formula & space group & system & functional & remark & result \\
\hline
o-hafnia & Pca2$_{1}$ & silicon interstitial, in the lowest form on its migration path & HSE06 & a rival form or path lies close; not checked against measurements & relaxation volume (charge state +4, electron reservoir at the VBM) 19.1 Å^3; charge-state +4 relaxation volume, Fermi level pinned to the conduction band edge 24.8 Å^3 \\
cubic yttria & - & carbon interstitial, in the lowest form on its migration path & r2SCAN & a rival form or path lies close; an unsure charge correction; not checked against measurements & relaxation volume (charge state +4, electron reservoir at the VBM) 17.7 Å^3; charge-state +4 relaxation volume, Fermi level pinned to the conduction band edge 35.1 Å^3 \\
CuAu-I ordered InGaAs2 & P-4m2 & As on Ga's site, an ordered alloy, in its lowest form at each charge & HSE06 & not checked against measurements & relaxation volume (charge state +1, electron reservoir at the VBM) 9.4 Å^3; charge-state +1 relaxation volume, Fermi level pinned to the conduction band edge 26.1 Å^3; biaxial strain coefficient of the formation energy ((001) plane, tensile strain positive) in charge state +1, Fermi energy at the valence-band maximum -79 meV/%; change in formation energy per unit tensile strain under uniaxial stress along [100] of the tetragonal cell, charge state +1, Fermi level at the valence band maximum -39 meV/% \\
bixbyite In2O3 & Ia-3 & Si on In's site next to a vacancy of In, in the lowest form on its migration path & PBEsol & a rival form or path lies close; not checked against measurements & relaxation volume (charge state -2, electron reservoir at the VBM) -0.9 Å^3; charge-state -2 relaxation volume, Fermi level pinned to the conduction band edge -11.5 Å^3 \\
Ru (ruthenium) & Fm$\bar{3}$m & lithium replacing ruthenium at the intrinsic stacking fault on the (111) plane & r2SCAN (VASP) & - & defect relaxation volume away from the fault, in the bulk-like region -0.4 Å^3 \\
cubic BAs & F-43m & vacancy of B, in its lowest form at each charge & DD-r2SCAN & the spin is unsure; not checked against measurements & V$_{rel}$ (q = 0) -0.2 Å^3; slope of the defect formation energy versus biaxial strain in the (001) plane (tensile positive) for charge state 0 3 meV/%; formation energy change per unit tensile strain under [110] uniaxial stress, defect charge 0 2 meV/% \\
Mo3Si & Pm-3n & off-center N on Mo's site & r2SCAN & - & relaxation volume in a 216-site supercell -3.1 Å^3; d$_{min}$(defect–Si) 1.79 angstrom; N defect-atom offset from the site center, Δr 1.26 angstrom; Bader charge of the N defect atom -1.73 e \\
HfSi2 & Cmcm & Hf vacancy & r2SCAN & - & relaxation volume in a 108-site supercell -7.1 Å^3 \\
Cu (copper) & Fm$\bar{3}$m & boron interstitial, most stable site, B next to 6 Cu & r2SCAN & rough, from a coarse k-mesh & V$_{rel}$ 10.2 Å^3 \\
InGaZnO$_{4}$ (IGZO) & P2/m & gallium-on-zinc antisite defect adjacent to nitrogen at the oxygen position, with its cations ordered, in its lowest form at each charge & DD-r2SCAN & not checked against measurements & V$_{rel}$ (q = 0) -0.7 Å^3; slope of the defect formation energy versus biaxial strain in the (001) plane (tensile positive) for charge state 0 40 meV/%; formation energy change per unit tensile strain under [100] uniaxial stress, defect charge 0 14 meV/% \\
Al8Mo3 & C2/m & Mo on Al's site, the 4i Al site whose nearest neighbor is Mo at 2.55 Å, cell with β = 101° & r2SCAN & - & relaxation volume in a 220-site supercell 3.1 Å^3; d$_{min}$(defect–Mo) 2.57 angstrom \\
α-aluminum oxide & R$\bar{3}$c & iron at the aluminum position, in its lowest form at each charge & r2SCAN & not checked against measurements & V$_{rel}$ (q = 0) 4.3 Å^3 \\
zinc-blende Si$_{0.5}$Ge$_{0.5}$ & - & cadmium at the silicon position, an ordered alloy, in its lowest form at each charge & r2SCAN & not checked against measurements & relaxation volume (charge state -2, electron reservoir at the VBM) 11.6 Å^3; charge-state -2 relaxation volume, Fermi level pinned to the conduction band edge 17.2 Å^3; biaxial strain coefficient of the formation energy ((001) plane, tensile strain positive) in charge state -2, Fermi energy at the valence-band maximum -79 meV/%; first derivative of the defect formation energy with respect to tensile strain, [110] uniaxial stress, q = -2, Fermi level pinned at the top of the valence band -38 meV/% \\
MoSi2 & I4/mmm & Sn on Si's site & r2SCAN & - & relaxation volume in a 225-site supercell 9.7 Å^3; d$_{min}$(defect–Mo) 2.66 angstrom; Bader charge of the Sn defect atom 0.24 e \\
beta-gallium(III) oxide & C2/m & chromium at the gallium position, in its lowest form at each charge & HSE06 & not checked against measurements & relaxation volume (charge state +1, electron reservoir at the VBM) -2.4 Å^3; charge-state +1 relaxation volume, Fermi level pinned to the conduction band edge 5.0 Å^3 \\
alpha-quartz silica & - & carbon at the silicon position adjacent to fluorine at the oxygen position, in its lowest form at each charge & HSE06 & not checked against measurements & relaxation volume (charge state +1, electron reservoir at the VBM) -21.3 Å^3; charge-state +1 relaxation volume, Fermi level pinned to the conduction band edge -4.4 Å^3; biaxial strain coefficient of the formation energy ((001) plane, tensile strain positive) in charge state +1, Fermi energy at the valence-band maximum 88 meV/%; minimum ∂E$_{form}$/∂ε over orientations, uniaxial tension along [100] with lateral relaxation, charge state +1, Fermi level at E$_{v}$ 15 meV/%; upper limit over orientations of the formation energy vs. tensile strain slope, uniaxial stress along [100], charge +1, Fermi energy at the valence band edge 88 meV/% \\
AlN (aluminum nitride) & - & cobalt at the aluminum position, in its lowest form at each charge & DD-r2SCAN & not checked against measurements & relaxation volume (charge state -1, electron reservoir at the VBM) 4.4 Å^3; charge-state -1 relaxation volume, Fermi level pinned to the conduction band edge -2.6 Å^3; biaxial strain coefficient of the formation energy ((001) plane, tensile strain positive) in charge state -1, Fermi energy at the valence-band maximum -198 meV/%; first derivative of the defect formation energy with respect to tensile strain, [100] uniaxial stress, q = -1, Fermi level pinned at the top of the valence band -71 meV/% \\
3C-silicon carbide & - & nitrogen at the carbon position, in its lowest form at each charge & DD-r2SCAN & not checked against measurements & relaxation volume (charge state +1, electron reservoir at the VBM) -2.9 Å^3; charge-state +1 relaxation volume, Fermi level pinned to the conduction band edge -3.2 Å^3; biaxial strain coefficient of the formation energy ((001) plane, tensile strain positive) in charge state +1, Fermi energy at the valence-band maximum 57 meV/%; first derivative of the defect formation energy with respect to tensile strain, [110] uniaxial stress, q = +1, Fermi level pinned at the top of the valence band 30 meV/% \\
Ge (germanium) & - & arsenic on a lattice site adjacent to the fluorine interstitial, in its lowest form at each charge & r2SCAN & - & V$_{rel}$ (q = 0) 9.4 Å^3; slope of the defect formation energy versus biaxial strain in the (001) plane (tensile positive) for charge state 0 -55 meV/%; dE_f/dε for uniaxial stress ∥ [110] (ε > 0 in tension, q = 0, min. over orientations) -30 meV/%; highest slope of formation energy vs. tensile strain among defect orientations, uniaxial stress along [110], charge 0 -24 meV/% \\
InP (indium phosphide) & - & silicon at the phosphorus position, in its lowest form at each charge & HSE06 & - & V$_{rel}$ (q = 0) 5.3 Å^3; slope of the defect formation energy versus biaxial strain in the (001) plane (tensile positive) for charge state 0 -21 meV/%; dE_f/dε for uniaxial stress ∥ [110] (ε > 0 in tension, q = 0, min. over orientations) -28 meV/%; highest slope of formation energy vs. tensile strain among defect orientations, uniaxial stress along [110], charge 0 6 meV/% \\
Si (silicon) & - & vacancy adjacent to the hydrogen interstitial, in its lowest form at each charge & r2SCAN & - & relaxation volume (charge state +1, electron reservoir at the VBM) -3.1 Å^3; charge-state +1 relaxation volume, Fermi level pinned to the conduction band edge -6.0 Å^3; biaxial strain coefficient of the formation energy ((001) plane, tensile strain positive) in charge state +1, Fermi energy at the valence-band maximum 24 meV/%; minimum ∂E$_{form}$/∂ε over orientations, uniaxial tension along [110] with lateral relaxation, charge state +1, Fermi level at E$_{v}$ -39 meV/%; upper limit over orientations of the formation energy vs. tensile strain slope, uniaxial stress along [110], charge +1, Fermi energy at the valence band edge 61 meV/% \\
Mo & Im-3m & interstitial Cl, another low site, Cl next to 6 Mo, 1.58 Å from the nearest ideal Mo site & r2SCAN & rough, from a coarse k-mesh & V$_{rel}$ 18.8 Å^3 \\
MgO (magnesium oxide) & - & boron at the magnesium position adjacent to a magnesium vacancy, in its lowest form at each charge & HSEsol & not checked against measurements & relaxation volume (charge state -1, electron reservoir at the VBM) 1.4 Å^3; charge-state -1 relaxation volume, Fermi level pinned to the conduction band edge -8.7 Å^3; minimum dE_f/dε over defect orientations for biaxial tensile strain in the (001) plane, q = -1, E$_{F}$ at the VBM -44 meV/%; biaxial strain coefficient of the defect formation energy ((001) plane, tensile positive), highest value over all orientations, charge state -1, Fermi energy at the valence-band edge 23 meV/%; minimum ∂E$_{form}$/∂ε over orientations, uniaxial tension along [110] with lateral relaxation, charge state -1, Fermi level at E$_{v}$ -47 meV/%; upper limit over orientations of the formation energy vs. tensile strain slope, uniaxial stress along [110], charge -1, Fermi energy at the valence band edge 46 meV/% \\
wurtzite ZnO & P63mc & interstitial Li, in the lowest form on its migration path & r2SCAN & a rival form or path lies close; not checked against measurements & relaxation volume (charge state +1, electron reservoir at the VBM) 6.4 Å^3; charge-state +1 relaxation volume, Fermi level pinned to the conduction band edge 8.0 Å^3 \\
zinc-blende ZnS & F-43m & interstitial H, in its lowest form at each charge & HSE06 & not checked against measurements & relaxation volume (charge state +1, electron reservoir at the VBM) 14.3 Å^3; charge-state +1 relaxation volume, Fermi level pinned to the conduction band edge 24.4 Å^3; biaxial strain coefficient of the formation energy ((001) plane, tensile strain positive) in charge state +1, Fermi energy at the valence-band maximum -55 meV/%; minimum ∂E$_{form}$/∂ε over orientations, uniaxial tension along [110] with lateral relaxation, charge state +1, Fermi level at E$_{v}$ -38 meV/%; upper limit over orientations of the formation energy vs. tensile strain slope, uniaxial stress along [110], charge +1, Fermi energy at the valence band edge -18 meV/% \\
cubic Sc2O3 & Ia-3 & F on O's site next to a vacancy of O, in its lowest form at each charge & DD-r2SCAN & not checked against measurements & relaxation volume (charge state -1, electron reservoir at the VBM) 5.6 Å^3; charge-state -1 relaxation volume, Fermi level pinned to the conduction band edge 4.3 Å^3; minimum dE_f/dε over defect orientations for biaxial tensile strain in the (001) plane, q = -1, E$_{F}$ at the VBM -80 meV/%; biaxial strain coefficient of the defect formation energy ((001) plane, tensile positive), highest value over all orientations, charge state -1, Fermi energy at the valence-band edge -69 meV/%; minimum ∂E$_{form}$/∂ε over orientations, uniaxial tension along [110] with lateral relaxation, charge state -1, Fermi level at E$_{v}$ -59 meV/%; upper limit over orientations of the formation energy vs. tensile strain slope, uniaxial stress along [110], charge -1, Fermi energy at the valence band edge -2 meV/% \\
HfSiO$_{4}$ (hafnium silicate) & I4$_{1}$/amd & silicon vacancy, in its lowest form at each charge & HSEsol & not checked against measurements & relaxation volume (charge state -1, electron reservoir at the VBM) 3.3 Å^3; charge-state -1 relaxation volume, Fermi level pinned to the conduction band edge -0.3 Å^3 \\
fluorite-type CoSi2 & Fm-3m & Ru on Co's site next to a vacancy of Co, in the lowest form on its migration path & RPBE & a rival form or path lies close; not checked against measurements & V$_{rel}$ 0.7 Å^3 \\
GaN (gallium nitride) & - & aluminum interstitial, in the lowest form on its migration path & r2SCAN & not checked against measurements & relaxation volume (charge state +3, electron reservoir at the VBM) 13.1 Å^3; charge-state +3 relaxation volume, Fermi level pinned to the conduction band edge 30.3 Å^3 \\
Ni$_{2}$Si (dinickel silicide) & Pnma & hydrogen hopping between interstitial positions, at the highest saddle for diffusion within the (100) plane, H next to 2 Ni and 2 Si & r2SCAN & rough, from a coarse k-mesh & V$_{rel}$ 3.5 Å^3 \\
NiAl & Pm-3m & off-center H on Ni's site & r2SCAN & - & relaxation volume in a 216-site supercell -1.0 Å^3; d$_{min}$(defect–Ni) 1.54 angstrom; H defect-atom offset from the site center, Δr 1.30 angstrom; Bader charge of the H defect atom -0.70 e \\
C54-titanium disilicide & - & indium at the titanium position adjacent to a titanium vacancy, in the lowest form on its migration path & PBEsol & a rival form or path lies close; not checked against measurements & V$_{rel}$ 6.5 Å^3 \\